{"formula": "Ba6Ca2Ru3TaO18", "sg": "#156", "xc": "r2SCAN", "mass density [g/cc]": 6.21}